gaseous HfFCl2⁻ (singlet, anion of: dichlorofluorohafnium) was studied in ωB97X-D3(BJ), where its harmonic vibrational frequency of mode 1 of 6 (ascending order) equals 53 cm-1, its harmonic vibrational frequency of mode 2 of 6 (ascending order) equals 79 cm-1, its harmonic vibrational frequency of mode 3 of 6 (ascending order) equals 108 cm-1, its harmonic vibrational frequency of mode 4 of 6 (ascending order) equals 317 cm-1, its harmonic vibrational frequency of mode 5 of 6 (ascending order) equals 327 cm-1 and its harmonic vibrational frequency of mode 6 of 6 (ascending order) equals 589 cm-1.
A Mg_In center in wurtzite InN in P63mc (defects of charge -1, no scattering by free electrons or holes, mean over crystal directions) was studied in PBEsol (partly with r²SCAN force constants) + T-matrix and Boltzmann transport (remark: the same calculation in r2SCAN missed its lab check on dopants that give free carriers; the defect's scattering is probably a little low; the host's gap nearly or wholly closes in this functional), where its defect density threshold for 10% suppression of κph at T = 300 K equals 8.4e+18 cm⁻³ and its defect density threshold for 50% suppression of κph at T = 300 K equals 1.6e+20 cm⁻³.
A free-standing 2.35 nm thick (10-10) film of Ru in P63/mmc (20 atomic layers, Ru termination top and bottom, bulk-truncated d12 = 0.78 Å) was studied in RPBE on rescaled r²SCAN geometries (remark: functionals differ widely on its moments), where its electronic density of states at the Fermi energy, N(EF) equals 0.976 states/(eV atom).
Within r²SCAN, a Ga atom (neighbours O at 1.85, 1.91 and 1.92 Å; nearest metal Zn at 2.86 Å; 1.73 Å from the defect) with the most spin in its sphere at an O vacancy holding two H (charge +1; as H2; the missing O was bonded to 3 Ga; nearest metals Ga at 1.7 Å, Ga at 2.6 Å, Ga at 2.8 Å, Ga at 2.9 Å and Ga at 3.4 Å) in amorphous Ga-Zn oxide (Ga:Zn = 5:1) (remark: not checked against measurements; a learned potential made the glass; this method's Ga and In couplings were 30 to 70% too small in two measured radicals; the isotropic part lacks core polarization; this form is never the stable one in HSE06) is found to have an isotropic ⁶⁹Ga hyperfine interaction A_iso of 4039 MHz, a principal value of A(⁶⁹Ga) with the smallest magnitude of 3955 MHz, a ⁶⁹Ga hyperfine tensor eigenvalue of second-largest magnitude of 3956 MHz and a largest-magnitude ⁶⁹Ga A-tensor principal component of 4207 MHz.
Within HSE, N diffusing interstitially in InGaZnO4 in P2/m (with its cations ordered, path: the lowest for long-range travel along one line, charge -1) (remark: a rival form or path lies close; not checked against measurements) is found to have a lowest eigenvalue of the saddle-point elastic dipole tensor relative to the orientation-averaged ground state (positive for lattice expansion) of -4.7 eV, a middle principal value of the elastic dipole difference between the transition state and the orientational average of the ground state, positive for expansion of -3.4 eV and a highest principal value of the activation elastic dipole tensor (saddle point minus orientation-averaged ground state, positive for expansion) of 4.8 eV.
Within CCSD(T)//ωB97X-D3(BJ), the gas-phase dissociative ionization e⁻ + Ru(NH2)2 → Ru(NH2)⁺ + NH2 + 2 e⁻ (remark: not checked against measurements; a ground state's spin is unsure) is found to have a thermochemical reaction threshold ΔE(0 K) of 10.50 eV.
Hf0.5Zr0.5O2:La,Sc (P21/c monoclinic), La on 3.12% and Sc on 3.12% of cation sites, compensating vacancies on 1.56% of O sites (unstressed, disorder represented by a single Hf15Zr15LaScO63 quasirandom cell) was studied in GGA-PBEsol, where its εr^S (static, mean) equals 19.8, its minimum principal value of the static relative permittivity tensor at fixed strain equals 16.6, its middle principal static relative permittivity at fixed strain equals 20.8 and its maximum principal static dielectric constant, strain-clamped equals 22.1.
Within ωB97M-V//ωB97X-D3(BJ), dissociative electron attachment to gas-phase SiHFI yielding I⁻ and SiHF (remark: not checked against measurements) is found to have a thermochemical reaction threshold ΔE(0 K) of -1.23 eV.